Simulation summary

Compound & Space group & Case & Functional & Remark & Result \\
\hline
Zr4PbSiN2 & P2/m & on the lattice of Ti4PbSiN2 & PBEsol & - & bulk elastic modulus 325 GPa \\
AuCuPS$_4$ & I-4 & - & PET-OMat-S (machine-learned potential) & - & formation energy -0.14 eV atom⁻¹ \\
CoRh$_3$ & Pm-3m & uniaxially strained by +0.75% along [110] & PBEsol & - & orbital moment m$_{orb}$ of the most strongly magnetic element 0.086 Bohr magnetons; total energy per atom referenced to zero strain 0.745 meV/atom; σ$_{uniaxial}$ (tensile > 0) 2.786 GPa \\
La2CdPtO6 & R-3 & -1.2% uniaxial strain along [1-100] & evGW@r2SCAN & - & calculated E$_{gap}$ 4.13 eV \\
CdLi$_2$STe & P3m1 & +3% biaxial strain parallel to (0001) & PBEsol & - & cell volume per atom 22.5 Å³/atom \\
Al$_2$Br$_3$P$_3$Si$_2$ & - & 2D form & WC & doubtful & ionization potential (IP) 6.08 eV \\
Cd$_3$Hg$_2$S$_3$Te$_2$ & I-4m2 & uniaxially strained by +1.2% along [001] & HSE06 & - & unit-cell parameter a 4.354 Å; lattice constant c 31.02 Å; mass per unit volume 6.156 g/cm3; average nearest-neighbor distance 2.635 Å; shortest Te–X distance (X in the first shell) 2.800 Å; longest Te bond length in the first coordination shell 2.804 Å \\
Ca$_3$Cu$_4$In$_2$ & C2/m & - & r²SCAN & - & mean density of states in a window of roughly ±0.2 eV centred on E$_F$ 0.554 states/eV per atom \\
Ta$_4$W$_5$ & P-3m1 & - & PET-OMAD-S (machine-learned potential) & - & G$_H$ 77.14 GPa; modulus of elasticity (Hill average) 208.8 GPa; elastic modulus C$_{11}$ 339.3 GPa; elastic modulus C$_{12}$ 188.1 GPa; elastic modulus C$_{13}$ 185.6 GPa; elastic modulus C$_{33}$ 339.7 GPa \\
Ba3SrGe2O8 & Amm2 & - & BEEF-vdW & - & directionally averaged hole effective mass (harmonic mean) 2.318 m_0 \\
NiRe$_5$ & P4/mmm & - & PBEsol & - & mean density of states in a window of roughly ±0.2 eV centred on E$_F$ 1.007 states/eV per atom \\
P4S9 & P21/c & +2% uniaxial strain along [100] & HSE06+D3(BJ) & doubtful & electron band mass 1.54 m_0 \\